First-principles data

At the hybrid DFT (HSE06) level, Be on Ga's site next to Fe on Ga's site in β-Ga2O3 [C2/m] (charge -1, spin 5/2, on the Ga site with 4 O at a mean 1.84 Å and the Ga site with 6 O at a mean 2.00 Å, about C1 symmetry, nucleus: Fe with 6 O at 1.91 to 2.26 Å, part of the defect and with the most spin) (remark: transition-metal guests' couplings missed their lab check; the orbital term is left out, and may be large) shows a ⁵⁷Fe principal HFCC (least of the three by magnitude) of -20.3 MHz, a principal component of the ⁵⁷Fe hyperfine tensor (second largest in magnitude) of -20.5 MHz, a principal ⁵⁷Fe hyperfine coupling constant of largest magnitude of -20.7 MHz and a core-polarization contribution to the ⁵⁷Fe isotropic hyperfine coupling constant of -29.7 MHz. According to hybrid DFT (HSE06), Fe on C's site in C [Fd-3m] (charge -1, spin 1/2, about C3v symmetry, nucleus: Fe with 4 C at 1.75 Å, part of the defect and with the most spin) (remark: transition-metal guests' couplings missed their lab check; the orbital term is left out, and may be large) has a ⁵⁷Fe principal HFCC (least of the three by magnitude) of -22.6 MHz, a principal component of the ⁵⁷Fe hyperfine tensor (second largest in magnitude) of -22.6 MHz, a principal ⁵⁷Fe hyperfine coupling constant of largest magnitude of 44.0 MHz and a core-polarization contribution to the ⁵⁷Fe isotropic hyperfine coupling constant of -17.7 MHz. At the hybrid DFT (HSE06) level, an iron-on-hafnium substitution in zircon-type HfSiO4 (charge -2, spin 2, about D2d symmetry, nucleus: Fe with 8 O at 2.16 to 2.39 Å, part of the defect and with the most spin) (remark: transition-metal guests' couplings missed their lab check; the orbital term is left out, and may be large) shows a ⁵⁷Fe principal HFCC (least of the three by magnitude) of -11.4 MHz, a principal component of the ⁵⁷Fe hyperfine tensor (second largest in magnitude) of -28.8 MHz, a principal ⁵⁷Fe hyperfine coupling constant of largest magnitude of -28.8 MHz and a core-polarization contribution to the ⁵⁷Fe isotropic hyperfine coupling constant of -32.2 MHz.